bare W(110), surface W atom (bonded to 10 W, and to C of the adsorbate; level with the adsorbate-free surface's top heavy atom; one of 2 alike) beside the adsorbed product of the step AlMe2* → AlMe* + Me* (earlier: AlMe3 monomer dissociates at its bond to Me), coverage 0.88 per nm²; RPBE ΔSCF on r2SCAN+rVV10 geometries (remark: its lab check passed, but had no case like this; the product may have lower forms); W 4f7/2 BE (vs. EF, one-point calibration to experiment): 31.19 eV; tungsten 4f7/2 core-electron binding energy shift (ΔCEBE) from the same level in the substrate: -0.20 eV